{"compound": "BaSrMgSbAs", "space_group": "Cmc2_1, No. 36", "method": "r²SCAN", "refractive index for polarisation parallel to the a-axis": 2.939, "refractive index nb (E ∥ b)": 2.846, "refractive index nc (E ∥ c)": 2.913}
{"compound": "Hg2WO4", "space_group": "C2/c, No. 15", "system": "temperature: 300 K", "method": "r2SCAN+rVV10", "cubic-to-harmonic force ratio in percent at classical thermal displacements": 15, "100 × τ_4ph⁻¹/τ_total⁻¹ for heat-carrying modes": 17, "percentage contribution of tunneling to thermal conductivity": 7}